| crystal | space group | theory | remark | computed Eg [eV] |
|---|---|---|---|---|
| YCuS2 | P212121 | HSE | - | 2.1 |
| KCs2P | Pmmn | DD-RSH-CAM with spin-orbit coupling | - | 1.3 |
| U2BC | C2/m | r²SCAN | - | 0.0 |
| Ba2OI2 | Ibam | r2SCAN+rVV10 | - | 3.2 |
| Be3OF4 | Amm2 | r²SCAN | - | 9.1 |
| Tb2NH3 | Pn-3m | GGA-PBE | 4f levels left out | 0.0 |
| TlKCl2 | P4/mmm | r2SCAN+rVV10 | - | 2.4 |
| OsInSr2O6 | P21/c | r²SCAN | - | 1.3 |